Calculated properties

Calculations on an oxygen-site vacancy (V$_{\mathrm{O}}$) in baddeleyite (ZrO$_2$) (q = 0, 4-fold coordinated O site, host O–Zr bond lengths 2.15–2.27 Å) with r2SCAN (remark: the vacancy's electrons may be shared out unevenly) yield an O Bader charge averaged over 2 atoms located 2.6 Å from the center of the defect of -1.38 e, a Bader charge on a single O atom at 2.7 Å from the defect centre of -1.37 e, a Bader charge on a single O atom at 2.9 Å from the defect centre of -1.31 e, an O Bader charge averaged over 2 atoms located 3.0 Å from the center of the defect of -1.31 e, a Bader charge on a single O atom at 3.3 Å from the defect centre of -1.30 e and a Bader charge on a single O atom at 3.6 Å from the defect centre of -1.30 e.

Calculations on an O atom (in O2; bonded to O, and to Ge of the surface; one of 2 alike) of reacted O3 (split into O (on Ge) and O2 (on Ge)) on unpassivated germanium (100) in the p(2×2) tilted-dimer structure (coverage 0.78 × 10¹⁴ cm⁻²) with r2SCAN on r2SCAN+rVV10 geometries (remark: other products may be lower; less sure, as electrons probably drifted into a level that the hole pulls down) yield a QTAIM charge of O in the presence of the core hole, including the hole's charge of -0.41 e and a ΔN$_{Bader}$ of the adsorbate (core-hole state minus ground state, overestimates charge transfer) of 0.59.

Calculations on the silicon-oxygen pair (Si$_{\mathrm{In}}$–O$_{\mathrm{i}}$) in bixbyite In$_2$O$_3$ (space group Ia$\bar{3}$) (charge -1, on the In site with 6 O at 2.13 to 2.23 Å, atom: O with 3 In at 2.07 to 2.10 Å and 1 O at 2.68 Å, 3.1 Å from the defect) with r2SCAN yield an O Bader charge q (ground state) of -1.27 e and a Δq$_{Bader}$(O) relative to the pristine bulk of 0.02 e.

With r2SCAN on r2SCAN+rVV10 geometries, we obtain for a surface O atom (bonded to 3 Hf, and to Si of the adsorbate; 1.0 Å below the adsorbate-free surface's top heavy atom) beside reacted SiCl4 (split into Cl3Si (on Hf and O) and Cl (on Hf)) on hydroxylated monoclinic HfO2(-111), with 2.3 terminal OH and 2.3 bridging OH per nm² (coverage 0.76 per nm²) (remark: other products may be lower) a ground-state q$_{Bader}$(O) of -1.50 e and a QTAIM charge of O in the presence of the core hole, including the hole's charge of -0.90 e.

With r2SCAN, we obtain for Mg on Zn's site next to interstitial H in wurtzite ZnO (space group P63mc) (charge +1) an O Bader charge averaged over 2 atoms located 3.5 Å from the center of the defect of -1.27 e, an O Bader charge averaged over 2 atoms located 4.0 Å from the center of the defect of -1.27 e, a Zn Bader charge averaged over 2 atoms located 4.2 Å from the center of the defect of 1.27 e, a Bader charge on a single Zn atom at 4.8 Å from the defect centre of 1.26 e, a Bader charge on a single O atom at 5.1 Å from the defect centre of -1.30 e and a Zn Bader charge averaged over 2 atoms located 5.3 Å from the center of the defect of 1.26 e.

Calculations on a surface O atom (bonded to Si, and to Ir of the adsorbate; accepting an H bond from O; 0.5 Å below the adsorbate-free surface's top heavy atom) beside the adsorbed product of the step O-H* + Ir(EtCp)(cod) → O-Ir(cod)* + EtCpH (cod = 1,5-cyclooctadiene) on OH-terminated α-cristobalite SiO$_2$(101) bearing 4.9 single Si–OH groups per square nanometer (coverage 0.61 × 10¹⁴ cm⁻²) with r2SCAN on r2SCAN+rVV10 geometries (remark: the product may have lower forms) yield a ground-state q$_{Bader}$(O) of -1.45 e and a QTAIM charge of O in the presence of the core hole, including the hole's charge of -0.85 e.

Calculations on aluminum-site platinum (Pt$_{\mathrm{Al}}$) in alpha-Al$_2$O$_3$ (net charge +1 e) with r2SCAN yield an O Bader charge averaged over 6 atoms located 2.0 Å from the center of the defect of -1.39 e, a Bader charge on a single Al atom at 2.7 Å from the defect centre of 2.51 e, an Al Bader charge averaged over 3 atoms located 2.9 Å from the center of the defect of 2.51 e, an O Bader charge averaged over 3 atoms located 3.2 Å from the center of the defect of -1.67 e and an Al Bader charge averaged over 2 atoms located 3.3 Å from the center of the defect of 2.51 e.

With r2SCAN, we obtain for an indium-site vacancy (V$_{\mathrm{In}}$) in ZnGaInO$_4$ (space group P2/m) (q = -3 defect on the In lattice site with d(In–O) = 2.15–2.21 Å (×6), Ga/Zn row-ordered model) an O Bader charge averaged over 2 atoms located 2.4 Å from the center of the defect of -1.26 e, an O Bader charge averaged over 4 atoms located 2.5 Å from the center of the defect of -1.29 e, an In Bader charge averaged over 6 atoms located 3.2 Å from the center of the defect of 1.93 e, an O Bader charge averaged over 2 atoms located 3.3 Å from the center of the defect of -1.30 e and a Zn Bader charge averaged over 2 atoms located 3.5 Å from the center of the defect of 1.32 e.

Calculations on an O atom (in a molecule with no bond to the surface; bonded to C; accepting an H bond from O) of intact adsorbed HCOOH on OH/H-terminated Si(100)-(2×1) (one of each per dimer, all OH on the same side of the dimer row) (coverage 0.85 × 10¹⁴ cm⁻²) with r2SCAN on r2SCAN+rVV10 geometries (remark: at best metastable, as a reacted form is lower) yield a ground-state q$_{Bader}$(O) of -1.23 e.

Calculations on an O atom (in C2H5O; bonded to C, and to Ir of the surface) of reacted Si(OEt)4 (split into C6H15O3Si (on Ir and O) and C2H5O (on Ir)) on Ir(111) surface with a 1/4 ML (2×2) oxygen overlayer in fcc hollow sites (coverage 0.98 × 10¹⁴ cm⁻²) with r2SCAN on r2SCAN+rVV10 geometries (remark: other products may be lower) yield a ground-state q$_{Bader}$(O) of -0.98 e, a QTAIM charge of O in the presence of the core hole, including the hole's charge of -0.68 e and a ΔN$_{Bader}$ of the adsorbate (core-hole state minus ground state, overestimates charge transfer) of 0.64.

With r2SCAN on r2SCAN+rVV10 geometries, we obtain for an O atom (bonded to C, and to 2 Mo of the surface; O-C 1.19 Å, O-surface Mo 2.40 to 2.56 Å) of intact adsorbed Mo(CO)6 on half-monolayer (2×1) phase of O in triply coordinated sites on Mo(110) (coverage 0.89 × 10¹⁴ cm⁻²) (remark: at best metastable, as a reacted form is lower) a ground-state q$_{Bader}$(O) of -1.24 e, a QTAIM charge of O in the presence of the core hole, including the hole's charge of -0.80 e and a ΔN$_{Bader}$ of the adsorbate (core-hole state minus ground state, overestimates charge transfer) of 0.68.

With r2SCAN on r2SCAN+rVV10 geometries, we obtain for an O atom (bonded to C and Hf; one of 4 alike) of gaseous tetramethoxohafnium (Hf(OMe)4) (free gas-phase molecule) a ground-state q$_{Bader}$(O) of -1.25 e and a QTAIM charge of O in the presence of the core hole, including the hole's charge of -0.70 e.

With r2SCAN, we obtain for an O atom (bonded to 1 W at 1.85 Å and 1 Hf at 1.95 Å with an angle of 127°; 2.7 Å from the defect's centre; 1.5 Å into the orthorhombic Hf0.5Zr0.5O2 from the electrode's outer plane that the polarization points away from) at F on O's site (1.9 Å into the orthorhombic Hf0.5Zr0.5O2 from the electrode's outer plane that the polarization points away from) in a stack of orthorhombic Hf0.5Zr0.5O2 between W(001) electrodes with 6.0 more O per nm² (remark: one small model of the interface; the stack has a lower, rebuilt form) a q$_{Bader}$(O) in the ground state of -1.20 e and an electron gain Δn at the core-hole site (bands within ~1 eV of E$_F$) of -0.01.

Calculations on an added O atom (bonded to 5 Ti at 2.08 to 2.20 Å; 2.3 Å into the electrode from the electrode's outer plane) at interstitial O (2.3 Å into the electrode from the electrode's outer plane) in a stack of TiN(001)/amorphous HfO$_2$/TiN(001) with an excess of 5.2 O atoms nm⁻² with r2SCAN (remark: one small model of the interface; the stack has a lower, rebuilt form; includes a wider rearrangement of the stack) yield a q$_{Bader}$(O) in the ground state of -1.41 e.

Calculations on an O atom (bonded to 3 Hf at 2.02 to 2.07 Å; 4.0 Å into the amorphous HfO2 from the electrode's outer plane) in a stack of amorphous HfO$_2$ capacitor with W(110) electrodes and 6.2 excess O atoms per nm² with r2SCAN (remark: one small model of the interface; the stack has a lower, rebuilt form) yield a q$_{Bader}$(O) in the ground state of -1.34 e and an electron gain Δn at the core-hole site (bands within ~1 eV of E$_F$) of 0.00.

Calculations on the aluminum-oxygen pair (Al$_{\mathrm{Ga}}$–O$_{\mathrm{i}}$) in β-Ga$_2$O$_3$ (q = 0, sites: Ga (6 O at 1.94–2.07 Å) and O (3 Ga at 1.84–1.94 Å)) with r2SCAN yield a Bader charge on a single O atom at 0.9 Å from the defect centre of -0.83 e, a Bader charge on a single O atom at 1.4 Å from the defect centre of -0.68 e, a Bader charge on a single O atom at 2.0 Å from the defect centre of -1.38 e, a Bader charge on a single O atom at 2.1 Å from the defect centre of -1.39 e, a Bader charge on a single Ga atom at 2.3 Å from the defect centre of 1.98 e and an O Bader charge averaged over 2 atoms located 2.6 Å from the center of the defect of -1.38 e.

With r2SCAN, we obtain for an interstitial hydrogen atom (H$_{\mathrm{i}}$) in ZrHfO$_4$ (space group Pc) (polar orthorhombic, layer-by-layer Hf/Zr ordering on (001), defect charge -1) a Bader charge on a single O atom at 3.8 Å from the defect centre of -1.34 e, a Bader charge on a single O atom at 4.0 Å from the defect centre of -1.32 e, a Bader charge on a single Zr atom at 4.1 Å from the defect centre of 2.66 e, a Bader charge on a single O atom at 4.2 Å from the defect centre of -1.32 e and a Bader charge on a single O atom at 4.8 Å from the defect centre of -1.32 e.